Simulation summary

Crystal & Space group & Case & Method & Calculated band gap E$_{g}$ [eV] & experiment \\
\hline
moissanite-6H (SiC) & - & strained +1.8% in shear between [11$\bar{2}$0] and [1$\bar{1}$00] & hybrid DFT (HSE06) & 2.8 & unstrained SiC (6H, P63mc): band gap 2.9 eV \\
Ca$_{2}$Co$_{2}$Cu & Immm & - & hybrid DFT (HSE06) & 0.0 & - \\
AgPtCuAl$_{5}$ & P4mm & uniaxially strained by +1.5% along [001] & hybrid DFT (HSE06) & 0.0 & - \\
AgCo$_{5}$Al$_{6}$ & Cmmm & - & PBEsol+SOC & 0.0 & - \\
C$_{6}$F$_{8}$O$_{4}$ & P$\bar{1}$ & uniaxially strained by -3% along [100] & HSE06+D3 & 4.3 & - \\
Pt$_{2}$Al & Pmma & - & DFT (r2SCAN) & 0.0 & - \\
C14H12O8S4 & P-1 & +1.2% uniaxial strain along [100] & r2SCAN+D3(BJ) & 0.9 & - \\
Mg$_{2}$In$_{2}$O$_{5}$ & P6$_{3}$/mmc & - & hybrid DFT (HSE06) & 2.9 & - \\